[r2SCAN+rVV10] monoclinic MoBa₃O₆ (C2/m, monoclinic), Pb_Ba (6-fold site), 1 in every 12 substituted: substitution energy = 3.6 eV